Simulation summary

transition-state theory on RPBE-D3(0) on r²SCAN+rVV10 geometries run on one H2 molecule on free-standing monolayer h-BN with a four-atom hole (one N and its three neighbours) whose 6 rim atoms each carry one H (remark: not checked against measurements; rough, by a factor of ten or more; no tunnelling) finished: log10 of the through-sheet barrier-crossing rate (s⁻¹ per pore, from the gas phase at 1 bar, 25 °C) = -0.5, log10 of the through-sheet barrier-crossing rate (s⁻¹ per pore, from the gas phase at 1 bar, 400 °C) = 4.0
transition-state theory on r²SCAN+rVV10 run on CH4/graphene (one molecule, free-standing sheet, one C6 ring missing, 6 rim C replaced by O) (remark: not checked against measurements; rough, by a factor of ten or more; no tunnelling) finished: log10 of the through-sheet barrier-crossing rate (s⁻¹ per pore, from the gas phase at 1 bar, 25 °C) = -8.1, per-pore permeation prefactor as log₁₀(A/s⁻¹), from the free gas at 25 °C and 1 bar = 4.4, log10 of the through-sheet barrier-crossing rate (s⁻¹ per pore, from the gas phase at 1 bar, 400 °C) = 0.0, per-pore permeation prefactor as log₁₀(A/s⁻¹), from the free gas at 400 °C and 1 bar = 5.5